Simulation summary

Task: estimate the DFT (r2SCAN) result for RhNi₂W (space group #119).
Answer: resistivity–mean free path product along the worst axis 10.1 ×10⁻¹⁶ Ω m²

Q: What does DFT (r2SCAN) give for Hf₂CN (space group #166)?
A: The resistivity–mean free path product along the worst axis is 11.1 ×10⁻¹⁶ Ω m².

Task: estimate the DFT (r2SCAN) result for Au₄Er (space group #87).
Answer: resistivity–mean free path product along the worst axis 17.6 ×10⁻¹⁶ Ω m²

Task: estimate the DFT (r2SCAN) result for Al₄Ir₃Fe (space group #139).
Answer: resistivity–mean free path product along the worst axis 17.3 ×10⁻¹⁶ Ω m²

Q: What does DFT (r2SCAN) give for AgGaSn (space group Cm)?
A: The resistivity–mean free path product along the worst axis is 13.7 ×10⁻¹⁶ Ω m².

Task: estimate the DFT (r2SCAN) result for Ga₂Pd₅MgCa₂ (space group #127).
Answer: resistivity–mean free path product along the worst axis 25.4 ×10⁻¹⁶ Ω m²

Task: estimate the DFT (r2SCAN) result for Sn₂PtRh₂ (space group #36).
Answer: resistivity–mean free path product along the worst axis 30.4 ×10⁻¹⁶ Ω m²

Task: estimate the DFT (r2SCAN) result for MnCrVTi (space group #99).
Answer: resistivity–mean free path product along the worst axis 15.4 ×10⁻¹⁶ Ω m² and transport spin polarization -29 %

Q: What does DFT (r2SCAN) give for Sc6Fe2Co (space group Immm)?
A: The resistivity–mean free path product along the worst axis is 44.6 ×10⁻¹⁶ Ω m² and the transport spin polarization is 17 %.

Q: What does DFT (r2SCAN) give for Sc₆Sb₂Te₃Se (space group #12)?
A: The resistivity–mean free path product along the worst axis is 40.1 ×10⁻¹⁶ Ω m².

Task: estimate the DFT (r2SCAN) result for Rh₂BaGe₂ (space group #70).
Answer: resistivity–mean free path product along the worst axis 34.0 ×10⁻¹⁶ Ω m²

Task: estimate the DFT (r2SCAN) result for Ce₂ONSe (space group #156).
Answer: resistivity–mean free path product along the worst axis 404 ×10⁻¹⁶ Ω m² and transport spin polarization 100 %

Q: What does DFT (r2SCAN) give for GaNi₂Mg₂ (space group #71)?
A: The resistivity–mean free path product along the worst axis is 15.6 ×10⁻¹⁶ Ω m².

Q: What does DFT (r2SCAN) give for Sc₃SbPO (space group #11)?
A: The resistivity–mean free path product along the worst axis is 54.5 ×10⁻¹⁶ Ω m².

Q: What does DFT (r2SCAN) give for TaPd2Au2 (space group C2/m)?
A: The resistivity–mean free path product along the worst axis is 24.1 ×10⁻¹⁶ Ω m².

Q: What does DFT (r2SCAN) give for GaSc₂Si (space group #11)?
A: The resistivity–mean free path product along the worst axis is 45.3 ×10⁻¹⁶ Ω m².